First-principles data

Crystal  Case  Functional  Remark  Gibbs free energy of the fifth transition state (Si–N bond cleavage) relative to the separated reactants at 25 °C [kJ/mol]
Si–N bond-breaking reaction between H₂F₃⁻ and a cluster mimicking silicon nitride (Si(NHSiH₃)F₂-NHSiH₃) under aqueous conditions  3 extra explicit H2O, [etchant] = 1 M, associative pathway  ωB97M-V/SMD//B3LYP-D4  this method missed its lab check; no saddle was found, so a constrained structure stands in for it  -33.3